Simulation summary

AgIn₂Ga (space group Amm2)
functional: r²SCAN
mean Bader charge (Ag): -0.46 e
mean Bader charge (In): 0.31 e
mean Bader charge (Ga): -0.16 e

Ca₃La₂N₄ (space group C2/m)
functional: r²SCAN
mean Bader charge (Ca): 1.43 e
mean Bader charge (La): 1.56 e
mean Bader charge (N): -1.85 e

CrTiTe₄ (space group C2/m)
functional: r²SCAN+rVV10
mean Bader charge (Cr): 0.96 e
mean Bader charge (Ti): 1.49 e
mean Bader charge (Te): -0.61 e

C₁₆H₁₁MnN₄O₃ (space group P-1)
functional: r²SCAN+rVV10
mean Bader charge (Mn): 1.03 e
mean Bader charge (C): 0.24 e
mean Bader charge (O): -1.21 e
mean Bader charge (N): -0.73 e
mean Bader charge (H): 0.16 e

LaIr₂P (space group P6₂22)
functional: r²SCAN
mean Bader charge (La): 1.61 e
mean Bader charge (Ir): -0.69 e
mean Bader charge (P): -0.24 e

DyRhSn (space group P-62m)
functional: r²SCAN
mean Bader charge (Dy): 1.55 e
mean Bader charge (Rh): -1.35 e
mean Bader charge (Sn): -0.20 e

Pb₂MgUO₆ (space group P2₁/c)
functional: r²SCAN
mean Bader charge (Pb): 1.40 e
mean Bader charge (Mg): 1.77 e
mean Bader charge (U): 2.92 e
mean Bader charge (O): -1.25 e

C14H12N2O5 (space group P-1)
functional: r²SCAN+rVV10
mean Bader charge (C): 0.35 e
mean Bader charge (H): 0.23 e
mean Bader charge (O): -1.15 e
mean Bader charge (N): -0.97 e